{"formula": "reaction RuO(cymene)* → RuO* + cymene* on Ru(10-15)", "case": "cymene: p-cymene", "xc": "harmonic transition-state theory on r2SCAN+rVV10//rev-vdW-DF2", "remark": "the same calculation in rev-vdW-DF2 missed its lab check on barriers; a bond is so stretched that an adsorbate may be little more than its pieces; the path may not begin at the reactant's pose", "log10 of the forward rate constant in s⁻¹ at 200 °C": 10.3, "log10 of the forward rate constant in s⁻¹ at 300 °C": 10.8, "log10 of the forward rate constant in s⁻¹ at 400 °C": 11.2}